DFT results

amorphous InGaZnO4 cooled from the melt at 270 K/ps, O atom (neighbours Zn at 1.92 Å (which has 4 O), Ga at 1.99 Å (5 O), In at 2.05 Å (4 O), Zn at 2.14 Å (5 O); 1.76 Å from the defect) at an O vacancy (charge +2; the missing O was bonded to 2 In and 2 Zn; nearest metals Zn at 1.6 Å, Zn at 1.9 Å, In at 2.5 Å, In at 2.6 Å and Ga at 3.0 Å), 1 eV broadening, energy scale calibrated to ZnO's measured peak | LAK with a full core hole on r²SCAN geometries (remark: not checked against measurements; a learned potential made the glass; includes a lasting rearrangement of the glass) | peak absorption cross section at the oxygen K edge (1st peak out of 4) 0.96 Mb | cross section at the 2nd of 4 maxima in the O K-edge NEXAFS 0.74 Mb | O K-edge XANES peak cross-section (peak 3 of 4) 0.61 Mb | oxygen K-edge X-ray absorption cross section at peak 4 of 4 0.37 Mb